Calculated properties

r2SCAN gives orthorhombic Ca7Pd2Au2 (Imm2) a states at the Fermi level of 0.45 per eV per atom.
r2SCAN predicts that tetragonal Ca4Ga2N (I41/amd) has a states at the Fermi level of 0.29 per eV per atom.
r2SCAN predicts that orthorhombic ordered Sr0.5Ca0.5Pd5 (Pmmm) has a states at the Fermi level of 0.88 per eV per atom.
r2SCAN+rVV10 gives hexagonal Y6IrTe2 (P-62m) a states at the Fermi level of 0.81 per eV per atom.
r2SCAN gives orthorhombic NiAuSn2 (Pmmn) a states at the Fermi level of 0.43 per eV per atom.
r2SCAN gives tetragonal YSc2AgO (P4/mmm) a states at the Fermi level of 0.87 per eV per atom.
r2SCAN predicts that tetragonal YAgGa3 (I4mm) has a states at the Fermi level of 0.15 per eV per atom.
r2SCAN gives tetragonal EuRu4B4 (I41/acd) a states at the Fermi level of 0.88 per eV per atom.
r2SCAN gives Mn2P (P4/nmm) a states at the Fermi level of 0.45 per eV per atom.
r2SCAN predicts that tetragonal Sr2IrZn3Ge4 (P-4m2) has a states at the Fermi level of 0.43 per eV per atom.
r2SCAN gives Rh2Sn (Pnma) a states at the Fermi level of 0.55 per eV per atom.
r2SCAN predicts that monoclinic Ba8PtAg2Au (P2/m) has a states at the Fermi level of 0.83 per eV per atom.
r2SCAN gives Rh2PtZn8 (Immm) a states at the Fermi level of 0.29 per eV per atom.
r2SCAN gives cubic La6Mg23Sb (Fm-3m) a states at the Fermi level of 0.63 per eV per atom.
r2SCAN predicts that orthorhombic Y4AlGe3 (Pmm2) has a states at the Fermi level of 0.55 per eV per atom.
r2SCAN gives cubic Ru2MnGe (Fm-3m) a states at the Fermi level of 0.52 per eV per atom.
r2SCAN predicts that tetragonal CaScZn2 (P4/mmm) has a states at the Fermi level of 0.48 per eV per atom.
r2SCAN predicts that hexagonal YNi3Ga2 (P-62m) has a states at the Fermi level of 0.59 per eV per atom.
r2SCAN predicts that Au7ZnAl2 (I4/mmm) has a states at the Fermi level of 0.30 per eV per atom.
r2SCAN predicts that La2ZrIrP2O2 (P-4m2) has a states at the Fermi level of 0.18 per eV per atom.
r2SCAN gives hexagonal Sr3Ge5 (P-62m) a states at the Fermi level of 0.36 per eV per atom.
r2SCAN predicts that trigonal K3AgZn2F9 (P-3m1) has a states at the Fermi level of 0.16 per eV per atom.
r2SCAN gives monoclinic La4Co2Ag5 (P2/m) a states at the Fermi level of 0.71 per eV per atom.
r2SCAN gives BaCuP2 (Cmcm) a states at the Fermi level of 0.27 per eV per atom.